Simulation summary

formula, symmetry, case, method, result
YbPtSb, F-43m, -, HISS, calculated bandgap energy 0.00 eV
(001)-oriented CoPt₅Ni₆ surface, Immm, 5.6 Å slab, r²SCAN, electronic density of states near the Fermi level (within about 0.2 eV) 1.195 states/eV per atom; spin polarization near the Fermi level -69.74 %; max. atomic spin moment m_s 2.219 μB
YNi4Al, Cmmm, "neutral Y vacancy, 36-atom cell", HSE, electronic density of states near the Fermi level (within about 0.4 eV) 0.416 states/eV per atom
Fr₄AuCl₃, Cmmm, "neutral point defect Auᵢ, 32 atoms per supercell, pure elements as reference", r²SCAN, defect formation enthalpy ΔH_f 1.36 eV